Calculated properties

4H-carborundum [P63mc], interstitial Ru (Ru_i) diffusion, path: the lowest for long-range travel within one plane, charge 0
functional: DFT-r2SCAN
remark: not checked against measurements
diffusion barrier: 1.61 eV